r2SCAN predicts that Fe9Rh7 [Pm-3m] has a formation energy per atom of -0.23 eV atom⁻¹.

r2SCAN+U predicts that FeCoCl$_{5}$ [C2/m] has a total magnetic moment per atom of 0.00 μB per atom.

PBE gives W$_{4}$ZrC$_{5}$ [R-3m] a volume of 10.9 Å³ per atom.

r2SCAN+U+rVV10 predicts that WVRbBr$_{6}$ [P-6m2] has a volume of 33.6 Å³ per atom.

vdW-DF-cx predicts that GaScO$_{3}$ [R-3] has a formation energy per atom of -2.79 eV atom⁻¹.

r2SCAN predicts that OsSc$_{4}$C$_{4}$ [Pmmm] has a formation energy per atom of -0.44 eV atom⁻¹.

an optimally tuned hybrid (PBE-based) predicts that lithium potassium molybdate [P2$_{1}$3] has a tuned percentage of short-range HF exchange of 30.2 % and a spread Ω of the Wannier function used in the optimal tuning of 3.10 Å².

r2SCAN gives MgScH$_{4}$ [P4/mmm] a density of 2.29 g/cm^3, a ΔE vs. competing phases of 55 meV atom⁻¹, a cohesive energy of 2.97 eV atom⁻¹ and a density of states at the Fermi energy of 0.19 per eV per atom.